According to mBEEF, Al2Ag2Se2TeS (P1) has a ΔH_mix relative to AgAlSeTe (Cc) and AgAlSeS (Cc) of 9.304 meV atom⁻¹.